Calculated properties

## isolated slab with 8 metal-atom layers built from bulk ferroelectric Pca21 ZrO₂ in the (011) orientation, polar axis c, 1×2 cell, with 1 × (OH⁻ added on the positive face and H⁺ added on the negative face) per 76 Å² cell
LDA on r2SCAN+rVV10 geometries results
remark: not checked against measurements; includes the effect of the field from its faces' net charge; rough, as the bare film leaves this phase
ΔE per surface charge pair added by H₂O uptake, vs. the bare slab (negative if favorable): 0.309 eV